DFT results

Task: estimate the r2SCAN on HSE06 geometries result for Mn on Al's site in alpha-Al2O3 [R-3c] (charge 0, spin 2, about C1 symmetry, nucleus: O with 3 Al at 1.83 to 1.94 Å and 1 Mn at 1.96 Å, 1.96 Å from the atom with the most spin).
Answer: quadrupolar coupling constant χ of oxygen-17 2.13 MHz and atomic spin population (Voronoi partitioning) 0.074 electrons

Task: estimate the r2SCAN on HSE06 geometries result for the Y–Ti complex (YHf–TiHf) in monoclinic HfO$_2$ [P2$_1$/c, No. 14] (charge 0, spin 1/2, about C1 symmetry, nucleus: O with 3 Hf at 2.05 to 2.13 Å, 2.72 Å from the atom with the most spin) (remark: a lower, rearranged state exists).
Answer: quadrupolar coupling constant χ of oxygen-17 0.62 MHz and atomic spin population (Voronoi partitioning) 0.031 electrons

Task: estimate the r2SCAN on HSE06 geometries result for the vacancy–Si complex (VO–SiHf) in ordered Hf$_{0.5}$Zr$_{0.5}$O$_2$ [Pc, No. 7] (polar orthorhombic phase, Hf and Zr in alternate (001) planes, charge -1, spin 1/2, on the O site with 2 Hf and 1 Zr at a mean 2.11 Å, about C1 symmetry, nucleus: O with 1 Si at 1.72 Å and 2 Zr at 2.09 to 2.22 Å, 1.72 Å from the atom with the most spin).
Answer: quadrupolar coupling constant χ of oxygen-17 -3.42 MHz and atomic spin population (Voronoi partitioning) 0.043 electrons

Task: estimate the r2SCAN on HSE06 geometries result for an Ir interstitial (Ir$_\text{i}$) in α-quartz SiO$_2$ [P3$_2$21, No. 154] (charge +2, spin 1/2, about C1 symmetry, nucleus: O with 2 Si at 1.61 to 1.62 Å, 3.5 Å from the atom with the most spin).
Answer: quadrupolar coupling constant χ of oxygen-17 -5.13 MHz and atomic spin population (Voronoi partitioning) 0.010 electrons